Computed values

compound & symmetry & system & theory & remark & result \\
\hline
ZnWO4 & P2/c & in the unit cell of MnWO4 & HSEsol & - & theoretical band gap 4.26 eV \\
Zr3In2Ga & P4/mmm & -1.5% uniaxial strain along [100] & GAM & - & volume 21.1 Å³/atom \\
TiMo2TaS8 & P-6m2 & - & GFN1-xTB (tight binding) & doubtful: it relaxed to a cell whose proportions differ from the given one's by over 8% & elastic constant C33 85.93 GPa; elastic constant C44 4.15 GPa; Poisson's ratio (Hill average) 0.339 \\
Ti6IrBi & Pm-3 & - & DFT-r2SCAN & - & lattice constant a 5.135 Å; density 8.445 g/cm³; mean distance to the nearest neighbour 2.522 Å; shortest distance from Ir to its first shell of neighbours 2.835 Å; longest distance from Ir to its first shell of neighbours 2.835 Å \\
Ni3Cd & I4/mmm & - & r2SCAN+SOC & - & net magnetic moment 0.37 μB/atom \\
MgHgZn2Te4 & R3m & - & PBE0 & - & theoretical smallest direct gap 1.953 eV \\
WZnSi2 & I-4m2 & on the lattice of WZnAl2 & DFT-r2SCAN & - & density of states within about 0.2 eV of the Fermi level 0.574 states/eV per atom; mean Fermi velocity 4.511 10⁵ m/s \\
InGaS3 & P6_1 & -3% strain applied along the [0001] axis & PET-OMat-S (machine-learned potential) & - & energy relative to the unstrained cell 3.068 meV/atom; uniaxial stress, positive in tension -1.311 GPa \\
Al3Ga2P2As3 & Cm & - & HLE17 & - & mean electron effective mass 0.15 m_e \\
CdAuF5 & P-1 & - & DFT-HSE06 & - & mean electron effective mass 1.75 m_e \\
HfTiNi2Ge4 & P4mm & - & DFT-r2SCAN & - & density of states within about 0.2 eV of the Fermi level 0.658 states/eV per atom; shear modulus (Hill average) 73.68 GPa; Young's modulus (Hill average) 186.6 GPa; elastic constant C11 219.7 GPa; elastic constant C12 84.35 GPa; elastic constant C13 99.30 GPa \\
ZnSiPSb & Cc & - & MACE-MPA-0 (machine-learned potential) & - & shear modulus (Hill average) 29.64 GPa; Young's modulus (Hill average) 77.63 GPa; Poisson's ratio (Hill average) 0.310; longitudinal speed of sound in a polycrystal 4.957 km/s; transverse speed of sound in a polycrystal 2.602 km/s; elastic Debye temperature 303.1 K \\